Simulation summary

With DFT-HSE06, we obtain for Mg on Sb's site in rhombohedral Sb2Te3 (R-3m) a nearest-neighbour distance dNN of Mg (neighbour: Te), charge -1 of 2.94 angstrom and a Mg displacement from the ideal lattice site, charge state -1 of 0.09 angstrom.